Calculated properties

1. gas-phase reaction B(OtBu)3 + HF → BF(OtBu)2 + tBuOH: PBE0-D3(BJ) (remark: not checked against measurements) ΔrH(298 K) -20.0 kJ mol⁻¹, entropy of reaction, ΔS_rxn (T = 298 K, P = 1 bar) 56 J/(mol K)
2. adsorbed PtCl(CO) on the Si-terminated (011) facet of PtSi (axes chosen so that b < a < c): optB88-vdW//rev-vdW-DF2 (remark: the same calculation in rev-vdW-DF2 missed its lab check) formation energy with Pt(s), CH4(g), H2O(g), HCl(g) and H2(g) as reference species 0.26 eV
3. O vacancy in amorphous In–Ga–Zn–O with a cation ratio In:Ga:Zn of 1:4:1, structure 8, 174 atoms per cell: HISS (remark: a learned potential made the glass; not checked against measurements) long-range migration barrier from the lowest-energy site, charge state +2 1.74 eV
4. amorphous HfO2 with 6.7 OH per nm², reaction SiMe(NMe2)3 → SiMe(NMe2)2* + NMe2* (SiMe(NMe2)3 = tris(dimethylamino)(methyl)silane), 1.19 nm² cell: r²SCAN+rVV10 (remark: this method missed its lab check on barriers; one patch of a glass that a learned potential made) activation barrier relative to the adsorbed state 1.51 eV, transition-state energy relative to the separated reactants 0.26 eV